First-principles data

Task: estimate the HSE06-D3(BJ)//r2SCAN+rVV10 with a ωB97M-V cluster correction result for the reaction O-H* + SiH3Me → O-SiH2Me* + H2 (first ligand exchange) on α-cristobalite SiO<sub>2</sub>(101) at a hydroxyl coverage of 4.9 nm⁻² (one OH per silanol Si) (in-plane supercell area of 1.63 nm²) (remark: not checked against measurements).
Answer: initial-state adsorption energy ΔE<sub>ads</sub> (negative if energetically favourable) -0.36 eV, reaction energy with reactants and products at infinite separation -0.99 eV, E(adsorbed products before desorption) − E(separated reactants) -1.05 eV and volatile by-product desorption energy 0.05 eV

Task: estimate the rev-vdW-DF2//r2SCAN+rVV10 result for the reaction TiCl4 → TiCl3* + Cl* (dissociative adsorption) on bare Ge(100), with buckled dimers (p(2×2)) (1.28 nm² cell) (remark: not checked against measurements).
Answer: binding energy before reaction (negative if bound) -0.90 eV, product energy referenced to the separated reactants -0.98 eV and energy of the product at the best site found, relative to the separated reactants -1.00 eV

Task: estimate the RPBE//r2SCAN+rVV10 result for the reaction Mg(C5H5)2(g) → MgC5H5* + C5H5* (dissociative adsorption; MgC5H5 goes to the N atom and C5H5 to the In atom) at two top atoms that face each other across a trough (bare In and bare N) on unpassivated clean InN(11-20) surface (A = 1.40 nm² per surface cell) (remark: not checked against measurements).
Answer: binding energy before reaction (negative if bound) -0.24 eV and product energy referenced to the separated reactants 0.88 eV

Q: What does HSE06-D3(BJ)//r2SCAN+rVV10 with a ωB97M-V cluster correction give for the reaction GeH3SiH3(g) + H* → GeH3* + SiH4(g) (exchange with a surface group; the molecule's Ge atom gives one of its own H atoms to the leaving group, and takes the surface's) at a surface Si atom on hydrogen-terminated Si(110) surface (in-plane supercell area of 1.25 nm²) (remark: not checked against measurements)?
A: The initial-state adsorption energy ΔE<sub>ads</sub> (negative if energetically favourable) is -0.31 eV, the reaction energy with reactants and products at infinite separation is -0.30 eV, the E(adsorbed products before desorption) − E(separated reactants) is -0.51 eV and the volatile by-product desorption energy is 0.21 eV.

Q: What does ωB97M-V//r2SCAN+rVV10 with a CCSD(T) cluster correction give for the ligand transfer F* + AlCl2(CH3) → Cl* + AlFCl(CH3), which hands Cl to a top Si atom (originally bonded to 3 N and 1 F) on β-Si3N4(0001) with 6.0 F and 6.0 NH per nm² (1.50 nm² cell) (remark: not checked against measurements)?
A: The initial-state adsorption energy E<sub>ads</sub> (negative values indicate binding) is -0.94 eV, the ΔE (separated reactants → separated products) is 0.38 eV, the energy of reaction from the isolated reactants to the adsorbed products, without desorption is -0.61 eV and the ΔE<sub>des</sub> of the gaseous product is 0.99 eV.

Q: What does RPBE//r2SCAN+rVV10 give for the etch step H2O2(g) → H2O (near the surface, with no covalent bond to it) + O (on a further Ge and its neighbour Ge), with the surface's Ge-Ge and Ge-Ge parted (the first reaction of H2O2 near the Ge-Ge back bond of (*Ge)(*Si)(*SiH)GeH) on H-covered Si<sub>0.5</sub>Ge<sub>0.5</sub>(100) surface (2×1, 1 H on each dimer atom) (near the site: one Ge that starts bonded to Si at 2.38, Ge at 2.44, Ge at 2.44 and Ge at 2.46 Å, 1.22 nm² cell) (remark: not checked against measurements; one random arrangement of the alloy)?
A: The binding energy of the reactant to the surface (negative if bound) is 0.13 eV and the relative energy of the product (separated reactants = 0) is -1.25 eV.

Task: estimate the ωB97M-V//r2SCAN+rVV10 result for the ligand transfer F* + AlCl(CH3)2 → CH3* + AlFCl(CH3), which hands CH3 to a top Sr atom (originally bonded to 7 F) on (111)-oriented SrF<sub>2</sub> surface (surface area of 1.29 nm² per cell) (remark: not checked against measurements).
Answer: initial-state adsorption energy E<sub>ads</sub> (negative values indicate binding) -1.95 eV, ΔE (separated reactants → separated products) 1.18 eV, energy of reaction from the isolated reactants to the adsorbed products, without desorption -0.93 eV and ΔE<sub>des</sub> of the gaseous product 2.11 eV

Task: estimate the HSE06-D3(BJ)//r2SCAN+rVV10 result for the etch step Br2(g) → Br (on 1 O) + Br (on 2 In) (Br2 breaking its Br-Br bond) on pristine (111) facet of bixbyite-phase In<sub>2</sub>O<sub>3</sub> (simulation cell of 1.78 nm²) (remark: not checked against measurements).
Answer: binding energy of the reactant to the surface (negative if bound) -0.80 eV and relative energy of the product (separated reactants = 0) -1.58 eV

Task: estimate the HSE06-D3(BJ)//r2SCAN+rVV10 result for the reaction SiH3(NiPr2) → SiH3* + NiPr2* (dissociative adsorption) on bare rutile TiO<sub>2</sub>(110) (A = 1.15 nm² per surface cell) (remark: not checked against measurements; sensitive to the slab's thickness).
Answer: binding energy before reaction (negative if bound) -1.23 eV, product energy referenced to the separated reactants -1.87 eV and energy of the product at the best site found, relative to the separated reactants -2.08 eV

Task: estimate the RPBE//r2SCAN+rVV10 result for the reaction AlCl3(g) → AlCl2* + Cl* (dissociative adsorption; AlCl2 goes to the N atom and Cl to the Al atom) at two bonded surface atoms (bare Al and bare N) on pristine (11-20) facet of AlN (in-plane supercell area of 1.07 nm²) (remark: not checked against measurements).
Answer: initial-state adsorption energy ΔE<sub>ads</sub> (negative if energetically favourable) -2.36 eV and final-state energy referenced to the separated reactants -1.10 eV

Q: What does HSE06-D3(BJ)//r2SCAN+rVV10 give for the reaction H(g) + F* → HF(g) (abstraction by a radical) at a surface Si atom at a step's edge on otherwise hydrogen-terminated 4H-SiC(000-1) surface with steps one bilayer high (next to an H-covered Si atom, in-plane cell area 2.62 nm²) (remark: not checked against measurements)?
A: The binding energy before reaction (negative if bound) is -0.04 eV, the energy of reaction from isolated reactants to adsorbed products, before any product desorbs is 0.28 eV and the energy of desorption of the gaseous product is 0.40 eV.

Task: estimate the RPBE//r2SCAN+rVV10 result for the reaction AsH3(g) → AsH2* + H* (dissociative adsorption; AsH2 goes to the Ga atom and H to the As atom) at two bonded surface atoms (bare Ga and bare As) on GaAs (111)A (clean, 2x2 reconstruction) (A = 1.66 nm² per surface cell) (remark: not checked against measurements).
Answer: binding energy before reaction (negative if bound) 0.04 eV and product energy referenced to the separated reactants 0.03 eV

Q: What does RPBE//r2SCAN+rVV10 give for the etch step PF3(g) → F (on 2 Zr) + PF2 (on 1 O and 1 Zr), with the surface's Zr-O parted (PF3 breaking its P-F bond) on uncovered monoclinic ZrO<sub>2</sub> (001) (surface area of 1.07 nm² per cell) (remark: not checked against measurements; the surface is metastable, as it has a lower form)?
A: The initial-state adsorption energy E<sub>ads</sub> (negative values indicate binding) is 0.17 eV and the energy of reaction, separated reactants to product is -1.85 eV.

Task: estimate the HSE06-D3(BJ)//r2SCAN+rVV10 result for the reaction OH* + N2H4 → NHNH2* + H2O (surface group's replacement) on hydroxylated m-HfO<sub>2</sub>(-111) surface with 2.3 nm⁻² terminal and 2.3 nm⁻² bridging OH (in-plane supercell area of 1.31 nm²) (remark: not checked against measurements).
Answer: initial-state adsorption energy ΔE<sub>ads</sub> (negative if energetically favourable) -1.72 eV, reaction energy with reactants and products at infinite separation -0.20 eV, E(adsorbed products before desorption) − E(separated reactants) -0.90 eV and volatile by-product desorption energy 0.71 eV

Q: What does rev-vdW-DF2//r2SCAN+rVV10 give for the reaction O-H* + GeH4 → O-GeH3* + H2 (first ligand exchange) on hydroxylated α-Al<sub>2</sub>O<sub>3</sub>(0001), with 15.3 bridging OH per nm² (in-plane supercell area of 1.37 nm²) (remark: not checked against measurements)?
A: The initial-state adsorption energy ΔE<sub>ads</sub> (negative if energetically favourable) is -0.25 eV, the reaction energy with reactants and products at infinite separation is 0.06 eV, the energy of the separated products relative to the separated reactants for the best site identified is -0.17 eV, the E(adsorbed products before desorption) − E(separated reactants) is -0.02 eV and the volatile by-product desorption energy is 0.09 eV.

Task: estimate the RPBE//r2SCAN+rVV10 result for the etch step CF4(g) → CF3 (on 1 Ni) + F (on 3 Ni) (CF4 breaking its C-F bond) on clean (111) surface of nickel (surface area of 0.83 nm² per cell) (remark: not checked against measurements).
Answer: initial-state adsorption energy E<sub>ads</sub> (negative values indicate binding) 0.17 eV and energy of reaction, separated reactants to product 0.61 eV